DFT results

formula, space group, case, theory, remark, result
Bi4GeTe7, P-3m1, (0001) surface, the study of adsorption in HSE06+D4 (starting from r2SCAN+D4's structures), -, HSE06-D4 adsorption energy of CO -0.22 eV
La2SnSb, Cmcm, (111) surface, r2SCAN, -, work function Φ 3.45 eV
RuCu3Si8P12, P1, -, HSE06, -, calculated band gap 0.55 eV
Ag2SnTeS2, Cmc21, -, r2SCAN+rVV10, -, calculated band gap 0.52 eV
perovskite ScRhO3, -, -, "r2SCAN, harmonic", -, "min. optical phonon freq. at Γ (DFT-r2SCAN, neg. if imag.) -91 cm^-1; highest q = 0 phonon frequency from the analytic part of the r2SCAN dynamical matrix 667 cm^-1; minimum r2SCAN phonon frequency at cell-doubling zone-boundary points (negative if imaginary) -140 cm^-1; softest unstable phonon frequency calculated with the r2SCAN functional (negative, or 0 if there is none) -140 cm^-1; upper limit of the r2SCAN phonon spectrum 733 cm^-1"
NaCo4O8, R-3m, -, r2SCAN, -, mean atomic volume 11.6 A^3/atom
CoZn3, I4/mmm, -, r2SCAN, -, lowest energy change on exchanging the positions of two dissimilar atoms 0.58 eV
Rb2Sn2O3, R-3m, (0001) surface, r2SCAN+rVV10, may be polar, surface energy per unit area 0.56 J m-2
Ca2NiCoN2, Pmmm, -, r2SCAN, -, crystal density 4.23 g/cm³; energy above the lowest-energy combination of other phases -3 meV/atom; atomization energy per atom 4.59 eV/atom
Th2Ni5Rh5, Pmmm, -, r2SCAN, -, E_f -0.47 eV/atom
La3BeAlS7, P63, (10-10) surface, r2SCAN, -, surface energy per unit area 0.70 J m-2
Ca3Mn2O7, Cmc21, (100) surface, r2SCAN+U, -, energy change upon NH3 adsorption on a metal or metalloid ion -0.62 eV
Pd20Zn3P6, Fm-3m, -, r2SCAN, -, mean atomic volume 14.8 A^3/atom
ScPd4Au4, I4/mmm, -, r2SCAN, -, E_f -0.47 eV/atom
LaPr7Nb8O32, C2, -, r2SCAN, -, E_f -3.40 eV/atom
Al2SiTe, I-42d, Ge substituting for Te (Ge_Te), "the study of a defect (r2SCAN, against HSE06's band edges)", -, "defect formation energy (DFE) with EF at the center of the band gap, under defect-favoring growth conditions 1.33 eV"
BaSrAuSi3, Fmmm, (110) surface, r2SCAN, -, work function Φ 2.98 eV
Hf7TaO16, P1, (110) surface, r2SCAN, -, surface energy per unit area 1.39 J m-2
Zn2ScSbO6, R3, -, r2SCAN, -, crystal density 5.86 g/cm³; energy above the lowest-energy combination of other phases 46 meV/atom; atomization energy per atom 4.80 eV/atom
MgMnTi2O6, R3, -, r2SCAN, -, E_f -3.05 eV/atom
Ti3Co2, P4/mmm, -, r2SCAN, -, E_f -0.31 eV/atom
Pb7HfSn8Te16, C2/m, -, HSE06, -, calculated band gap 0.00 eV
Nd2CuIn3, P3m1, (10-12) surface, RPBE, -, RPBE adsorption energy of COOH -1.62 eV; RPBE adsorption energy of HCOO -2.83 eV; DFT-RPBE adsorption energy of COOH relative to that of HCOO 1.216 eV
Zr4Tl2S, C2/m, -, r2SCAN, -, mean atomic volume 21.9 A^3/atom